Calculated properties

SiH3 on NH-terminated TiN(111), with 1 ML NH in the next-layer N sites, molecular adsorption, coverage 1.08 nm⁻² / rev-vdW-DF2 (remark: not checked against measurements; an idealized termination) / adsorption energy (negative if bound): -1.86 eV
clean Si(001)-(2×1) apart from the reaction site, reaction SiH2* → SiH* + H* (decomposition of an adsorbed fragment; the group's H moves to a surface Si atom that is two bonds from its site) bridging the two atoms of one dimer (Si and Ge), lateral cell area of 2.36 nm² / transition-state theory on r2SCAN+rVV10 (remark: this method missed its lab check on barriers; the path was followed in a higher electronic state) / log10 of the rate constant of crossing the barrier in s⁻¹ (400 °C): 5.7 / log10 of the rate constant of crossing the barrier in s⁻¹ (600 °C): 7.4 / log10 of the rate constant of crossing the barrier in s⁻¹ (800 °C): 8.5 / log10 of the rate constant of crossing the barrier in s⁻¹ (1000 °C): 9.2
α-quartz SiO2(0001) with 9.7 Q2 silanols (OH groups) per nm², etch step (*O)Si(OH)3 + HCOOH(g) → *OH + Si(OCHO)(OH)3(g) (HCOOH breaking the last Si-O back bond; once the site has reacted with 1 H2O), A = 1.44 nm² per surface cell / r2SCAN+rVV10 / zero-point correction to the activation barrier (from the adsorbed state): 0.03 eV / zero-point correction to the transition-state energy (relative to the separated reactants): 0.09 eV / zero-point correction to the adsorption energy before reaction: 0.06 eV / zero-point correction to the reaction energy (from the separated reactants to the separated products): -0.03 eV
3-atom Mn cluster on the bare AlN(10-10) surface, lowest-energy structure found, unreacted with the surface / PBEsol (remark: the same calculation in r2SCAN+rVV10 missed its lab check; the flat form isn't level) / binding energy per atom against isolated adatoms (positive if bound): 0.48 eV / energy to detach one atom as an isolated adatom: 0.55 eV / binding energy per atom against free atoms (positive if bound): 2.83 eV
the aqueous conversion of [Sn(C6H5O7)(H2O)]⁻ (distorted seesaw, singlet, ligand bound by 1 alcohol O and 2 carboxyl O, protonated at carboxyl O) to [Sn(C6H5O7)]⁻ (trigonal pyramidal, singlet, ligand bound by 1 alcohol O and 2 carboxyl O, protonated at carboxyl O), balanced by liquid water; ligand, in any protonation state: citrate / ωB97M-V/SMD//B3LYP-D4 with no outer waters (remark: not checked against measurements) / standard Gibbs energy change at 25 °C: -9.7 kJ/mol
the aqueous cleavage of the Al-O bond of Al(OH)2(H2O)-OSi(OH)3 (a cluster model of a silicate of Al) by HF, 3 further explicit waters, etchant at 1 mol/L, a path on which the metal first binds the new group / r2SCAN-D4/SMD//B3LYP-D4 (remark: this method missed its lab check; the change with temperature is unreliable; the metal has fewer neighbors than in many solids, so may react far more easily than its film; the metal may hold too few waters; ωB97M-V's barriers on metals are below measured ones; forms with a further bridge, which can be much lower, were left out) / log10 of the Eyring rate per bond in s⁻¹ (80 °C, 1 mol/L of etchant): 6.4
charge-compensated Sm-doped tetragonal ZrO2 (P42/nmc) with Sm on 6.25% of cation sites and vacancies on 1.56% of O sites, zero stress, one Zr30Sm2O63 special quasirandom structure (SQS) / LDA (remark: the same calculation in r2SCAN+rVV10 missed its lab check) / energy relative to the polar Pca21 phase: -22.6 meV per formula unit
Ge(110) surface with its remaining dangling bonds terminated by H, reaction P(SiH3)3(g) → P(SiH3)2* + SiH3* (dissociative adsorption) at two bonded surface atoms (bare Ge and bare Ge), lateral cell area of 1.36 nm² / HSE06-D3(BJ)//r2SCAN+rVV10 (remark: r2SCAN+rVV10 missed its lab check on barriers) / activation barrier (from the adsorbed state): 0.36 eV / transition-state energy (relative to the separated reactants): -0.93 eV / reverse barrier: 1.00 eV / overall barrier (largest rise from any state to a later one): 0.36 eV
gaseous CaBr⁻, singlet, anion of: calcium monobromide / ωB97X-D3(BJ) / Hirshfeld charge on the Ca atom: -0.47 e / Hirshfeld charge on the Br atom: -0.53 e
InGaZnO4 (P2/m), Li on Zn's site next to a vacancy of In, with its cations ordered, on the In site with 6 O neighbours at a mean 2.19 Å, net spin 2 μB at charge 0 and 1 μB at charge -1 / HISS (remark: the same atoms are lower as another defect; such values missed their lab check) / emission width at 0 K (electron capture at charge 0): 0.53 eV
amorphous Ta2O5 surface with an OH density of 4.7 nm⁻², reaction C2H3O2* + H2 → AcOH + H* at a full inhibitor layer of acetic acid (bound by AcOH + OH* → C2H3O2* + H2O; 3.9 per nm²), 1.27 nm² periodic slab, gas held at 10 Pa / transition-state theory on HSE06-D3(BJ)//r2SCAN+rVV10 (remark: r2SCAN+rVV10 missed its lab check on layers' densities and losses; one patch of a glass that a learned potential made; the loss may only thin the layer; the reference surface relaxed to a lower form; the slab has a lower form) / log10 of the net rate per site in s⁻¹, ignoring competing reactions (150 °C): -14.4 / log10 of the net rate per site in s⁻¹, ignoring competing reactions (250 °C): -10.3 / log10 of the net rate per site in s⁻¹, ignoring competing reactions (350 °C): -7.5 / log10 of the net rate per site in s⁻¹, ignoring competing reactions (450 °C): -5.6
cyclo[C(CH2CH3)(SiH)CHCHCHCH]* on Si-terminated NiSi2(111) / RPBE//rev-vdW-DF2 (remark: the same calculation in rev-vdW-DF2 missed its lab check) / formation energy (against CH4(g), SiH4(g) and H2(g)): 8.26 eV
dissociation of adsorbed CHC into C2* and H* on Al-terminated Al3Ta(110) / harmonic transition-state theory on r2SCAN+rVV10//rev-vdW-DF2 (remark: the same calculation in rev-vdW-DF2 missed its lab check on barriers) / log10 of the forward rate constant in s⁻¹ (200 °C): 3.4 / log10 of the forward rate constant in s⁻¹ (300 °C): 5.2 / log10 of the forward rate constant in s⁻¹ (400 °C): 6.4 / log10 of the backward rate constant in s⁻¹ (300 °C, per site at unit coverages): 11.7
bixbyite In2O3 (Ia-3), Mn-on-In substitution, charge 0, spin 2, on the In site with 6 O at a mean 2.19 Å, about C2 symmetry, nucleus: In with 6 O at 2.14 to 2.25 Å, 3.39 Å from the atom with the most spin, mean of 2 alike / HSE06 / quadrupole coupling eQVzz/h of ¹¹⁵In: -132 MHz / field-gradient asymmetry η: 0.68 / net spin on the atom (in its Voronoi cell): 0.002 electrons / net s spin on the atom (in its PAW sphere): 0.001 electrons / net p spin on the atom (in its PAW sphere): 0.001 electrons
(110) facet of MgF2, ligand transfer F* + Hhfac → hfac* + HF, which hands hfac to a top Mg atom (originally bonded to 5 F), A = 1.58 nm² per surface cell / rev-vdW-DF2//r2SCAN+rVV10 (remark: r2SCAN+rVV10 missed its lab check on barriers; a lower path may exist; the product has a lower form; the products lie above the transition state; the saddle covers only part of the step) / overall barrier (largest rise from any state to a later one, desorption included): 1.57 eV
the aqueous cleavage of the Si-Br bond of Si(SiH3)3-Br (a cluster model of silicon after a halogen's etch) by F⁻, 3 further explicit waters, etchant at 1 mol/L, associative path / ωB97M-V/SMD//B3LYP-D4 (remark: this method missed its lab check; no saddle was found, so a constrained structure stands in for it) / Gibbs energy of the second transition state relative to the separated reactants (Si-Br breaks, 25 °C): 3.9 kJ/mol